Calculated properties

* S4 Si1 Th1 in #14: PBEsol hydrogenic donor binding energy 85.1 meV, effective donor Bohr radius a<sub>D</sub> 5.2 Å, total (electronic + ionic) dielectric constant ε<sub>0</sub> for screening of a point charge 16.9
* HfV2 in P63/mmc: r²SCAN (remark: the magnetic order is undecided) net magnetization 0.00 μ_B/atom
* Cu1 Hg1 I3 in #20: HSE06 calculated minimum direct energy gap 1.81 eV
* La1 Nb3 O6 in #189: r²SCAN B<sub>0</sub> 165 GPa
* Hg5 Rh12 Sc9 in #65: r²SCAN E<sub>form</sub> -0.75 eV per atom
* RbBa7Lu4Bi4O24 in P-43m: r²SCAN modulus of rigidity 76 GPa, Young's modulus 188 GPa
* In1 Sb1 Te2 in #166: r²SCAN+rVV10 average volume per atom 31.3 Å^3/atom
* TiIn31P32 in P-43m: r²SCAN+rVV10 B<sub>0</sub> 71 GPa